First-principles data

When B4P2AsSb in P-4m2 is calculated with PET-MAD-S 1.6 (machine-learned potential) (remark: without LO-TO splitting), the top zone-centre optical mode is 766 cm-1. When the scandium silver sulfide Sc₅AgS₈ in No. 216 is calculated with PET-MAD-S 1.6 (machine-learned potential) (remark: without LO-TO splitting), the top zone-centre optical mode is 364 cm-1. We ran MACE-MPA-0 (machine-learned potential) on Hg2Pd3 in C2/m (remark: without LO-TO splitting) and found that its top zone-centre optical mode is 146 cm-1. We ran r²SCAN on ordered MgS₀.₂₅Te₀.₇₅ in No. 8 (+2% biaxial strain parallel to (001), zero out-of-plane strain) (remark: without LO-TO splitting) and found that its top zone-centre optical mode is 304 cm-1.